{"formula": "LaGdPd2P2O2", "sg": "P4mm", "xc": "DFT (r2SCAN)", "computed energy band gap [eV]": 0.00}
{"formula": "tetragonal Br1 Lu1 O1", "sg": "P4/nmm, no. 129", "xc": "hybrid DFT (HSE06)", "computed energy band gap [eV]": 5.50}
{"formula": "C2H3CdCl2N3S", "sg": "P21/c", "xc": "r²SCAN+rVV10", "computed energy band gap [eV]": 4.01}
{"formula": "Rb2Mg2HF5", "sg": "P4/mmm", "xc": "hybrid DFT (HSE06)", "computed energy band gap [eV]": 7.48}
{"formula": "tetragonal Au1 Hf1 Rh1", "sg": "I4mm, no. 107", "xc": "DFT (r2SCAN)", "computed energy band gap [eV]": 0.00}
{"formula": "triclinic C6H7AuN4", "sg": "P-1, no. 2", "xc": "r²SCAN+rVV10", "computed energy band gap [eV]": 3.88}
{"formula": "orthorhombic Mg3 Mn2 O8", "sg": "Cmce, no. 64", "xc": "hybrid DFT (HSE06)", "computed energy band gap [eV]": 2.75}
{"formula": "orthorhombic N2 O1 Ti1 Zn2", "sg": "Cmc2_1, no. 36", "xc": "hybrid DFT (HSE06)", "computed energy band gap [eV]": 3.37}
{"formula": "75R-SiC", "sg": "R3m", "xc": "hybrid DFT (HSE06)", "computed energy band gap [eV]": 2.86, "experiment": "SiC (4H, P63mc): band gap = 3.26 eV (300 K)"}
{"formula": "orthorhombic In1 Mo1 O4", "sg": "Cmmm, no. 65", "xc": "hybrid DFT (HSE06)", "computed energy band gap [eV]": 1.95}
{"formula": "trigonal Br6 Ge1 K1 Np1", "sg": "P-31c, no. 163", "xc": "hybrid DFT (HSE06)", "computed energy band gap [eV]": 3.76}
{"formula": "trigonal Cs1 F6 K1 Tc1", "sg": "P-31c, no. 163", "xc": "hybrid DFT (HSE06)", "computed energy band gap [eV]": 4.54}
{"formula": "tetragonal Cd2 Cl2 F5 Rb3", "sg": "I4/mmm, no. 139", "xc": "hybrid DFT (HSE06)", "computed energy band gap [eV]": 5.25}
{"formula": "cubic Ir1 Sc1 Zn1 Zr1", "sg": "F-43m, no. 216", "xc": "DFT (r2SCAN)", "computed energy band gap [eV]": 0.00}
{"formula": "hexagonal H7 Li1 Mg2 Os1", "sg": "P6_3/mmc, no. 194", "xc": "hybrid DFT (HSE06)", "computed energy band gap [eV]": 4.58}
{"formula": "SrSn2Bi", "sg": "P4/mmm", "xc": "r²SCAN+rVV10", "computed energy band gap [eV]": 0.00}
{"formula": "tetragonal Sc1 Sn1 Zr2", "sg": "P4/mmm, no. 123", "xc": "DFT (r2SCAN)", "computed energy band gap [eV]": 0.00}
{"formula": "monoclinic Cu2 S1 Y8", "sg": "C2/m, no. 12", "xc": "DFT (r2SCAN)", "computed energy band gap [eV]": 0.00}
{"formula": "orthorhombic Ge1 P1 S1", "sg": "Pnna, no. 52", "xc": "hybrid DFT (HSE06)", "computed energy band gap [eV]": 2.49}
{"formula": "monoclinic Ag1 F8 K4 Rb3", "sg": "C2/m, no. 12", "xc": "hybrid DFT (HSE06)", "computed energy band gap [eV]": 5.27}
{"formula": "RbU(BO3)2", "sg": "R-3", "xc": "hybrid DFT (HSE06)", "computed energy band gap [eV]": 4.03}
{"formula": "orthorhombic Rh2 Sb1 Si1", "sg": "Pmn2_1, no. 31", "xc": "DFT (r2SCAN)", "computed energy band gap [eV]": 0.00}
{"formula": "CDO-type zeolite SiO2", "sg": "Cmcm, no. 63", "xc": "hybrid DFT (HSE06)", "computed energy band gap [eV]": 7.32, "experiment": "SiO2 (amorphous, fused silica): band gap = 9.0 eV (298 K)"}
{"formula": "Cu2V3(P5TeO20)(PO4)", "sg": "P1", "xc": "hybrid DFT (HSE06)", "computed energy band gap [eV]": 1.46}